First-principles data

r2SCAN, static, by perturbation theory gives rhombohedral CsRbNb2O6 (#160) a powder-averaged static SHG coefficient of 13.42 pm/V and a maximum static SHG coefficient for parallel polarizations of 17.21 pm/V.